{"compound": "orthorhombic Y11Mg9Cu4", "space_group": "Cmmm", "method": "r²SCAN", "mean Bader basin volume (Y) [Å³]": 21.6, "mean Bader basin volume (Mg) [Å³]": 24.0, "mean Bader basin volume (Cu) [Å³]": 35.3}
{"compound": "monoclinic RbNaInI3", "space_group": "P21/m", "method": "r2SCAN+rVV10", "mean Bader basin volume (Rb) [Å³]": 30.0, "mean Bader basin volume (Na) [Å³]": 10.8, "mean Bader basin volume (In) [Å³]": 31.8, "mean Bader basin volume (I) [Å³]": 57.2}
{"compound": "CsLiCeTe3", "space_group": "P21/m", "method": "r2SCAN+rVV10", "mean Bader basin volume (Cs) [Å³]": 40.3, "mean Bader basin volume (Li) [Å³]": 4.0, "mean Bader basin volume (Ce) [Å³]": 21.4, "mean Bader basin volume (Te) [Å³]": 52.1}
{"compound": "Ti2I3Br3", "space_group": "Pm", "method": "r2SCAN+U+rVV10", "mean Bader basin volume (Ti) [Å³]": 10.6, "mean Bader basin volume (I) [Å³]": 45.0, "mean Bader basin volume (Br) [Å³]": 36.7}
{"compound": "tetragonal TaRu3Si2", "space_group": "P4/mmm", "method": "r²SCAN", "mean Bader basin volume (Ta) [Å³]": 13.6, "mean Bader basin volume (Ru) [Å³]": 15.9, "mean Bader basin volume (Si) [Å³]": 9.6}
{"compound": "monoclinic K2BaCeO4", "space_group": "P2/m", "method": "r²SCAN", "mean Bader basin volume (K) [Å³]": 20.4, "mean Bader basin volume (Ba) [Å³]": 24.3, "mean Bader basin volume (Ce) [Å³]": 16.8, "mean Bader basin volume (O) [Å³]": 17.2}
{"compound": "A-site-ordered perovskite PrCu3Fe4O12", "method": "r2SCAN+U", "mean Bader basin volume (Pr) [Å³]": 15.0, "mean Bader basin volume (Cu) [Å³]": 9.1, "mean Bader basin volume (Fe) [Å³]": 7.3, "mean Bader basin volume (O) [Å³]": 11.0}
{"compound": "ScHf2Pd3", "space_group": "Imma", "method": "r²SCAN", "mean Bader basin volume (Sc) [Å³]": 11.7, "mean Bader basin volume (Hf) [Å³]": 13.9, "mean Bader basin volume (Pd) [Å³]": 23.4}
{"compound": "orthorhombic MgNi5As2", "space_group": "Immm", "method": "r²SCAN", "mean Bader basin volume (Mg) [Å³]": 6.2, "mean Bader basin volume (Ni) [Å³]": 12.9, "mean Bader basin volume (As) [Å³]": 17.4}
{"compound": "triclinic Ba3PbV4O14", "space_group": "P-1", "method": "r²SCAN", "mean Bader basin volume (Ba) [Å³]": 23.9, "mean Bader basin volume (Pb) [Å³]": 22.3, "mean Bader basin volume (V) [Å³]": 7.6, "mean Bader basin volume (O) [Å³]": 16.4}
{"compound": "trigonal Y3P2S", "space_group": "P-3m1", "method": "r²SCAN", "mean Bader basin volume (Y) [Å³]": 15.1, "mean Bader basin volume (P) [Å³]": 30.2, "mean Bader basin volume (S) [Å³]": 28.7}
{"compound": "orthorhombic In2WO6", "space_group": "Pnnm", "method": "r²SCAN", "mean Bader basin volume (In) [Å³]": 11.9, "mean Bader basin volume (W) [Å³]": 8.6, "mean Bader basin volume (O) [Å³]": 14.6}